Simulation summary

| crystal | space group | functional | elastic tensor component C11 [GPa] | elastic tensor component C12 [GPa] | elastic tensor component C13 [GPa] | elastic tensor component C22 [GPa] | elastic tensor component C23 [GPa] | elastic tensor component C33 [GPa] |
|---|---|---|---|---|---|---|---|---|
| ScNiRuIn | Pmmm, No. 47 | DFT-r2SCAN | 221 | 118 | 120 | 226 | 92.1 | 251 |